Simulation summary

When Ba6Sr2Au (space group Fm-3m, #225) is calculated with r²SCAN, the elastic constant (C11) is 13.0 GPa, the elastic constant (C12) is 8.4 GPa and the elastic constant (C44) is 7.8 GPa.